Calculated properties

HSE predicts that Zn at the Hf position (Zn_Hf) in ZrHfO4 (Pc) (net spin moment: 1 μB for charge -1, 0 μB for charge -2) (remark: one charge is never the lowest (negative U); the host also self-traps holes; such energies were too low in their lab check) has a vertical optical ionization energy, hole to the valence band, initial charge state -1 of 2.42 eV. HISS predicts that a vacancy–N defect pair (V_In–N_O) in bixbyite In2O3 (Ia-3) (6-fold O-coordinated In site, mean distance 2.19 Å, total magnetic moment 1 μB for q = +3 and 0 μB for q = +2) (remark: it has rearranged away from the named sites; one charge is never the lowest (negative U); the same atoms are lower as another defect; the host also self-traps holes; such values missed their lab check) has a vertical optical ionization energy, hole to the valence band, initial charge state +3 of 2.05 eV. r²SCAN gives C at the O position (C_O) in hexagonal La2O3 (P-3m1) (overall spin moment 0 μB when the defect charge is +6, 1 μB when it is +5, metastable arrangement when it is +6) (remark: one charge is never the lowest (negative U); an unsure charge correction; the host also self-traps holes; such energies were too low in their lab check) a vertical optical ionization energy, hole to the valence band, initial charge state +6 of 3.44 eV. HSE gives a vacancy–W defect pair (V_Hf–W_Hf) in baddeleyite-type HfO2 (net spin moment: 1 μB for charge -1, 0 μB for charge -2) (remark: one charge is never the lowest (negative U); the host also self-traps holes; such energies were too low in their lab check) a vertical optical ionization energy, hole to the valence band, initial charge state -1 of 3.07 eV. HISS predicts that C at the O position (C_O) in tetragonal rutile SnO2 (net spin moment of 0 μB for the +4 charge state and 1 μB for the +3, metastable (not ground-state) structure at +4 and +3) (remark: it has rearranged away from the named sites; one charge is never the lowest (negative U); the same atoms are lower as another defect; an unsure charge correction; such values missed their lab check) has an E_abs for electron photoemission to the conduction band from q = +3 (vertical) of 3.01 eV and a vertical luminescence energy for valence-band hole capture, initial defect charge +3 of 1.04 eV. DD-r2SCAN predicts that C on Si's site next to a vacancy of N in beta-Si3N4 (P63/m) (on the N site with 3 Si neighbours at a mean 1.74 Å, net spin 1 μB at charge -2 and 0 μB at charge -3, in a metastable form at charge -3) (remark: the same atoms are lower as another defect; such values missed their lab check) has an E_abs for electron photoemission to the conduction band from q = -3 (vertical) of 1.42 eV and a vertical luminescence energy for valence-band hole capture, initial defect charge -3 of 5.53 eV. r²SCAN gives vanadium (V, which isn't a vacancy) on Si's site in 3C-SiC (F-43m) (net spin 1 μB at charge 0 and 2 μB at charge -1) (remark: one charge would lose its carrier to a band; such energies were too low in their lab check) an E_abs for electron photoemission to the conduction band from q = -1 (vertical) of 0.19 eV and a vertical luminescence energy for valence-band hole capture, initial defect charge -1 of 1.53 eV. HISS predicts that F at the O position (F_O) in α-Al2O3 (net spin moment: 1 μB for charge 0, 0 μB for charge -1) (remark: one charge is never the lowest (negative U); it has rearranged away from the named sites; such values missed their lab check) has an E_abs for electron photoemission to the conduction band from q = -1 (vertical) of 4.50 eV and a vertical luminescence energy for valence-band hole capture, initial defect charge -1 of 4.95 eV. r²SCAN predicts that Ge on Si's site next to interstitial N in diamond cubic Si (Fd-3m) (net spin 1 μB at charge 0 and 0 μB at charge -1, in a metastable form at charge -1) (remark: one charge would lose its carrier to a band; such energies were too low in their lab check) has an E_abs for electron photoemission to the conduction band from q = -1 (vertical) of 0.16 eV and a vertical luminescence energy for valence-band hole capture, initial defect charge -1 of 0.62 eV. HSE predicts that Hf at the Mg position (Hf_Mg) in cubic MgO (Fm-3m) (net spin moment: 1 μB for charge +1, 2 μB for charge 0) (remark: such energies were too low in their lab check) has an E_abs for electron photoemission to the conduction band from q = 0 (vertical) of 1.44 eV and a vertical luminescence energy for valence-band hole capture, initial defect charge 0 of 5.10 eV. HSE predicts that a vacancy–Ca defect pair (V_N–Ca_Al) in w-AlN (net spin moment: 1 μB for charge -1, 0 μB for charge -2) (remark: such energies were too low in their lab check) has an E_abs for electron photoemission to the conduction band from q = -2 (vertical) of 1.13 eV and a vertical luminescence energy for valence-band hole capture, initial defect charge -2 of 4.47 eV. r²SCAN predicts that Pb at the Ga position (Pb_Ga) in beta-Ga2O3 (6-fold O-coordinated Ga site, mean distance 2.00 Å, total magnetic moment 0 μB for q = +1 and 1 μB for q = 0) (remark: one charge is never the lowest (negative U); such energies were too low in their lab check) has an E_abs for electron photoemission to the conduction band from q = 0 (vertical) of 1.66 eV. r²SCAN predicts that Sn on Y's site in cubic Y2O3 (Ia-3) (on the Y site with 6 O neighbours at a mean 2.28 Å, net spin 0 μB at charge +1 and 1 μB at charge 0) (remark: one charge is never the lowest (negative U); such energies were too low in their lab check) has an E_abs for electron photoemission to the conduction band from q = 0 (vertical) of 2.37 eV. DD-r2SCAN predicts that a H–F defect pair (H_i–F_N) in wurtzite GaN (P63mc) (net spin moment: 0 μB for charge +3, 1 μB for charge +2) (remark: one charge is never the lowest (negative U); the pair isn't bound at some charges; such values missed their lab check) has an E_abs for electron photoemission to the conduction band from q = +2 (vertical) of 2.21 eV and a vertical luminescence energy for valence-band hole capture, initial defect charge +2 of 1.48 eV. HSE predicts that Pd at the Ti position (Pd_Ti) in antiferrodistortive TiSrO3 (net spin moment: 1 μB for charge -1, 2 μB for charge -2) (remark: depends on the cell's size; may include a distortion of the host itself; such energies were too low in their lab check) has an E_abs for electron photoemission to the conduction band from q = -2 (vertical) of 2.27 eV and a vertical luminescence energy for valence-band hole capture, initial defect charge -2 of 1.08 eV. DD-r2SCAN gives a Zn–N defect pair (Zn_Ga–N_O) in monoclinic ZnGaInO4 (P2/m) (cation-ordered model, O sublattice site surrounded by 2 Ga + 2 Zn at 1.99 Å on average, spin moment 2 μB at charge +2 and 1 μB at charge +1, higher-energy local minimum at charge +1) (remark: one charge is never the lowest (negative U); such values missed their lab check) an E_abs for electron photoemission to the conduction band from q = +1 (vertical) of 3.01 eV, a vertical luminescence energy for valence-band hole capture, initial defect charge +1 of 1.07 eV and a vertical optical ionization energy, hole to the valence band, initial charge state +2 of 4.04 eV. DD-r2SCAN gives N on O's site next to interstitial Li in alpha-quartz SiO2 (P3221) (net spin 1 μB at charge -1 and 0 μB at charge -2, in a metastable form at charge -1) (remark: one charge is never the lowest (negative U); the pair isn't bound at some charges; such values missed their lab check) an E_abs for electron photoemission to the conduction band from q = -2 (vertical) of 4.14 eV and a vertical luminescence energy for valence-band hole capture, initial defect charge -2 of 6.44 eV. DD-r2SCAN predicts that Sn at the Al position (Sn_Al) in rhombohedral perovskite AlLaO3 (net spin moment: 1 μB for charge 0, 0 μB for charge -1) (remark: one charge is never the lowest (negative U); such values missed their lab check) has an E_abs for electron photoemission to the conduction band from q = -1 (vertical) of 2.43 eV and a vertical luminescence energy for valence-band hole capture, initial defect charge -1 of 3.82 eV. HISS predicts that Y on Ti's site in rutile TiO2 (P42/mnm) (net spin 1 μB at charge 0 and 0 μB at charge -1) (remark: depends on the cell's size; the host also self-traps holes; such values missed their lab check) has a vertical optical ionization energy, hole to the valence band, initial charge state 0 of 2.39 eV. HSE predicts that Cd at the Zr position (Cd_Zr) in monoclinic ZrO2 (net spin moment: 2 μB for charge +2, 1 μB for charge +1) (remark: the same atoms are lower as another defect; the host also self-traps holes; such energies were too low in their lab check) has a vertical optical ionization energy, hole to the valence band, initial charge state +2 of 1.51 eV.